{"compound": "Fe3Pt2Pd3Ni4", "space_group": "P2/m", "method": "EAM (force field)", "modulus of rigidity (Hill average) [GPa]": 50.42, "isotropic Young's modulus in the Voigt–Reuss–Hill (VRH) scheme [GPa]": 137.7}
{"compound": "In2GaAl3P6", "space_group": "Cm", "method": "PET-OMat-S+D3(BJ) (machine-learned potential)", "modulus of rigidity (Hill average) [GPa]": 40.06, "isotropic Young's modulus in the Voigt–Reuss–Hill (VRH) scheme [GPa]": 102.7, "largest normal-mode wavenumber at the simulation cell's Brillouin-zone center [cm^-1]": 426.3, "energy of mixing ΔE_mix (reference states: GaAlP2 and InAlP2, both in space group R3m) [meV atom⁻¹]": -2.450}
{"compound": "PtHgIn", "space_group": "P42/mmc", "method": "PET-OMAD-S (machine-learned potential)", "modulus of rigidity (Hill average) [GPa]": 13.87, "isotropic Young's modulus in the Voigt–Reuss–Hill (VRH) scheme [GPa]": 39.78, "elastic tensor component C11 [GPa]": 117.3, "elastic tensor component C12 [GPa]": 90.61, "elastic tensor component C13 [GPa]": 90.92, "elastic tensor component C33 [GPa]": 120.0}
{"compound": "CdZn5S4Te2", "space_group": "Cm", "method": "MACE-MPA-0+D3(BJ) (machine-learned potential)", "modulus of rigidity (Hill average) [GPa]": 23.00, "isotropic Young's modulus in the Voigt–Reuss–Hill (VRH) scheme [GPa]": 61.51}
{"compound": "NaAgLi2S2", "space_group": "P-4m2", "method": "PET-OMAD-S (machine-learned potential)", "modulus of rigidity (Hill average) [GPa]": 13.47, "isotropic Young's modulus in the Voigt–Reuss–Hill (VRH) scheme [GPa]": 36.69, "energy of mixing ΔE_mix (reference states: NaLiS and AgLiS, both in space group F-43m) [meV atom⁻¹]": 5.840, "Hill-averaged Poisson ratio": 0.362, "longitudinal sound speed in the polycrystalline material [km/s]": 4.418, "S-wave velocity of the polycrystalline material [km/s]": 2.055}
{"compound": "ordered Sb2SeS0.5Te1.5", "space_group": "C2/m", "method": "SevenNet-l3i5 (machine-learned potential)", "modulus of rigidity (Hill average) [GPa]": 8.73, "isotropic Young's modulus in the Voigt–Reuss–Hill (VRH) scheme [GPa]": 21.42, "largest normal-mode wavenumber at the simulation cell's Brillouin-zone center [cm^-1]": 193.3, "energy of mixing ΔE_mix (reference states: Sb4Se3Te3 and Sb4S3Te3, both in space group P-1) [meV atom⁻¹]": 2.157}
{"compound": "Ga3Te2Se", "space_group": "Cm", "method": "MACE-MPA-0+D3(BJ) (machine-learned potential)", "modulus of rigidity (Hill average) [GPa]": 16.08, "isotropic Young's modulus in the Voigt–Reuss–Hill (VRH) scheme [GPa]": 40.37, "Hill-averaged Poisson ratio": 0.255}
{"compound": "ZnPb", "space_group": "P4/mmm", "method": "MACE-MPA-0 (machine-learned potential)", "remark": "doubtful: this method may have relaxed the cell to another structure than the given one", "modulus of rigidity (Hill average) [GPa]": 3.46, "isotropic Young's modulus in the Voigt–Reuss–Hill (VRH) scheme [GPa]": 10.08, "Hill-averaged Poisson ratio": 0.457, "longitudinal sound speed in the polycrystalline material [km/s]": 2.160, "S-wave velocity of the polycrystalline material [km/s]": 0.611, "Debye temperature derived from elastic moduli [K]": 71.51}